Task: estimate the PBEsol ΔSCF on r2SCAN geometries result for an added N atom (bonded to 1 Ti at 1.78 Å and 2 Zr at 2.09 to 2.15 Å; 2.0 Å into the amorphous ZrO2 from the electrode's outer plane) at N on O's site (2.0 Å into the amorphous ZrO2 from the electrode's outer plane) in a stack of TiN(001)/a-ZrO₂/TiN(001) stack with 5.2 extra O atoms per nm² (remark: atoms' shifts narrowly missed their lab check; one small model of the interface).
Answer: N 1s XPS peak position in binding energy (EF = 0, calibrated to one measured peak) 395.65 eV, shift in the nitrogen 1s binding energy from its average in the interior of the electrode in the structure without the defect -1.84 eV, ΔE_init(N 1s) relative to the mean binding energy inside the electrode of the defect-free cell -2.04 eV and screening contribution to the N 1s binding-energy shift, referenced to the average inside the electrode of the defect-free stack 0.20 eV